Simulation summary

Compound	Space group	System	Functional	Remark	Result	expt.
tetragonal CaRhAsF	P4/nmm	(1 0 0) surface, 10.0 Å film	HISS	-	work function 3.72 eV	-
monoclinic Hf2FeNi6	C2/m	-	GGA-PBEsol	-	volume 12.4 Å³ per atom	-
Zr2Ti2GeSi	P4mm	Ga substituting for Si, 1 in 4	PET-MAD-S 1.6 (machine-learned potential)	-	substitution energy 0.86 eV	-
monoclinic CdZn3S2Se2	Cm	(0 1 0) surface, 5.9 Å film	HSE	-	ionization potential 6.42 eV	-
monoclinic Ag8Sn3	C2/m	Ga substitutional on Sn (next to 11 Ag and 1 Sn), 1 in 9	HSE	doubtful: it includes the strain energy of another functional's geometry	substitution energy -0.05 eV	-
monoclinic CoNi2CuPt	C2	-	GGA-PBEsol	-	formation energy -0.02 eV per atom	-
Cs3Bi2Cl9	P321	-	GGA-PBEsol	-	lattice constant a 7.615 Å; lattice constant c 9.414 Å; density 3.989 g/cm³; mean distance to the nearest neighbour 2.868 Å; shortest distance between two atoms 2.583 Å	Cs3Bi2Cl9 (Pnma): density = 3.848 g/cm³ (298 K)
rhombohedral cesium hexafluoroiodate(V) (CsIF6)	R-3	(11-20) surface, 8.1 Å film	r²SCAN	-	electron affinity 3.06 eV	-
cubic MgPd2Cu	Fm-3m	(1 1 0) surface, 8.6 Å film	r²SCAN	doubtful	work function 4.36 eV	-
hexagonal PtAs	P63/mmc	-	HISS	-	density of states within about 0.2 eV of the Fermi level 0.408 states/eV per atom; mean Fermi velocity 7.636 10⁵ m/s	-
trigonal TaSn2SSe5	P3m1	-	r²SCAN+D3(BJ)	-	lattice constant a 3.690 Å; lattice constant c 18.52 Å	-
Ru2RhPt	P4mm	(110) surface, 3.8 Å film	WC	doubtful: it includes the strain energy of another functional's geometry	surface energy 3.01 J/m²	-
cubic TiIrCuAl	F-43m	(1 1 0) surface, 10.7 Å film	vdW-DF-cx	-	density of states within about 0.2 eV of the Fermi level 0.683 states/eV per atom	-
cubic In6Al2PtO8	Fm-3m	-	SevenNet-l3i5 (machine-learned potential)	-	formation energy -1.75 eV per atom	-
monoclinic Ti3Co4Ag	C2/m	-	GGA-PBEsol	-	volume 12.6 Å³ per atom	-
monoclinic MgHg2Zn3Te6	Cm	-	SevenNet-0 (machine-learned potential)	-	formation energy -0.45 eV per atom	-
triclinic In2Ga7BN10	P1	-	PET-OMat-S (machine-learned potential)	-	shear modulus (Hill average) 97.11 GPa; Young's modulus (Hill average) 243.2 GPa; highest zone-centre vibration of the computed cell 786.2 cm⁻¹; energy of mixing from InGa4N5 and InB4N5 in the Cm structure 50.12 meV/atom; Poisson's ratio (Hill average) 0.252; longitudinal speed of sound in a polycrystal 6.923 km/s	-
rhombohedral Ti3CrCuTe8	R3m	-	GGA-PBEsol	-	formation energy -0.50 eV per atom	-
monoclinic Si3CGe2	Cm	neutral native Ge interstitial, 36-atom cell, from the pure elements	DFT-LDA	doubtful: it includes the strain energy of another functional's geometry	formation energy 2.26 eV	-
NaLiO2	P63/mmc	(11-20) surface, 4.9 Å film	WC	-	calculated smallest direct gap 1.619 eV	-
Ga6N2P3As	P3m1	neutral N vacancy (site 1 of 2), 36-atom cell	PBEsol+D3(BJ)	doubtful	net spin moment of the cell 0.349 μB; largest spin moment on one atom 0.031 μB	-
cubic NaSrAs	F-43m	(1 1 0) surface, 12.6 Å film	HISS+SOC	-	electron affinity 2.46 eV	-
rhombohedral Mo3Co3Al2	R32	In substitutional on Al, 1 in 8	r²SCAN	-	lattice constant a 6.992 Å; lattice constant c 7.606 Å; mean distance from the doped site to its 13 nearest neighbours 2.821 Å; change in volume per atom 1.410 %	-
trigonal BaGaGeH	P3m1	neutral native Ge interstitial, 36-atom cell, from the pure elements	r²SCAN	-	formation energy 3.95 eV	-